Calculated properties

Compound  Case  Functional  Remark  Mean absolute ⁶⁷Zn quadrupolar coupling constant C_Q over 12 sites where that atom is Zn [MHz]  Unsigned ⁶⁷Zn QCC (C_Q), min. over 12 Zn sites [MHz]  12-site maximum of the magnitude of C_Q = eQV_zz/h for Zn-67 where the atom in question is Zn [MHz]  Variability (1 SD) in the magnitude of the ⁶⁷Zn QCC (C_Q) across 12 Zn-occupied sites [MHz]
amorphous In-Ga-Zn-O (In:Ga:Zn = 2:1:3)  metal with a share of the trapped electrons at interstitial H (charge -1; with two electrons trapped on metals)  r2SCAN  such values missed their lab check; a learned potential made the glass; most sites may ionize in a larger cell; some sites include a lasting rearrangement of the glass; most sites are probably less stable than at charge +1  20.5  8.3  32.0  8.8